Calculated properties

Crystal & Case & Method & Computed min. direct gap [eV] & observed \\
\hline
CsCl-type CsI & at a pressure of 1.5 GPa & GW (G0W0@LDA) & 5.931 & CsI (Pm-3m) at ambient pressure: band gap = 6.2 eV \\